Formula; Symmetry; observed; Functional; Remark; Static dielectric constant
monoclinic Ga₅P₂As₂Sb; C2, #5; -; DFT (PBEsol); doubtful; 15.8
Ga4P3As; R3m; -; DFT (PBEsol); doubtful; 13.2
zinc-blende AlP; F-43m; static permittivity 9.8 (zincblende); r2SCAN meta-GGA; -; 9.5
trigonal BaTiSe₃; P3m1, #156; -; DFT (PBEsol); doubtful; 25.1